First-principles data

| compound | method | theoretical smallest valence-to-conduction band separation at the same k-point [eV] | theoretical band gap with SOC [eV] |
|---|---|---|---|
| thortveitite-type magnesium pyroarsenate | HSE06 | 5.52 | 5.52 |